DFT results

ωB97X-D3(BJ) run on intermediate of the gas-phase silylation Rh(hfac)(CO)2 + SiH2Cl2 → Rh(SiHCl2)(CO)2 + Hhfac, singlet, whose only reacting bonds are the old Rh-O and the new Rh-Si; Hhfac: hexafluoroacetylacetone (enol), hfac: hexafluoroacetylacetonate finished: length of the Rh–O bond that is cleaved in the reaction = 2.06 Å, Rh–O Mayer BO (bond cleaved in the reaction) = 0.68, length of the H–Si bond that is cleaved in the reaction = 2.46 Å, H–Si Mayer BO (bond cleaved in the reaction) = 0.07, Rh–Si distance (bond formed in the reaction) = 2.29 Å, Mayer bond order of the new Rh–Si bond made by the reaction = 0.94
ωB97X-D3(BJ) run on transition state of the gas-phase ligand exchange Rh(acac)(cod) + Al(CH3)2Cl → Rh(cod)Cl + Al(acac)(CH3)2, singlet path, step 2 of 2; acac: acetylacetonate, cod: 1,5-cyclooctadiene finished: length of the Rh–O bond that is cleaved in the reaction = 2.09 Å, Rh–O Mayer BO (bond cleaved in the reaction) = 0.24, length of the Al–Cl bond that is cleaved in the reaction = 2.38 Å, Al–Cl Mayer BO (bond cleaved in the reaction) = 0.48, Rh–Cl distance (bond formed in the reaction) = 2.36 Å, Mayer bond order of the new Rh–Cl bond made by the reaction = 0.63